{"compound": "Ru substituting for Mo at the (112)[1-10] symmetric tilt grain boundary in C11b MoSi2", "system": "1.22 solute atoms per nm²", "method": "LAK + Landauer transport", "remark": "the same calculation in r2SCAN missed its lab check on pure metals' clean boundaries; the functionals differ widely on the added resistance; may not be converged; sensitive to the cell, as the crystal has few channels", "impurity-induced excess boundary resistance (resistance × area) [fΩ m²]": 3.8, "RA product [fΩ m²]": 20.2, "1 − T̄ (T̄ = mean electron transmission probability) [%]": 70.1, "area-normalised Landauer conductance, G/A [×10¹⁵ S/m²]": 0.03474}
{"compound": "short-circuited TiN(111)/Pca2_1-ZrO2(001)/TiN(111) heterostructure with each electrode terminated by its Ti plane", "system": "8 cation planes thick, rock-salt TiN strained to fit the film, abrupt single-domain model, polarization counted from cubic fluorite, with 1/2 F added for each outermost cation at its top interface, polarized toward the top interface, at the interface that the polarization points toward", "method": "r²SCAN+rVV10", "remark": "not checked against measurements", "areal number density of film Zr to electrode Ti contacts [per nm²]": 25.0, "minimum Zr(film)–Ti(electrode) interatomic distance d_min [angstrom]": 2.87, "average Zr(film)–Ti(electrode) contact distance [angstrom]": 3.33}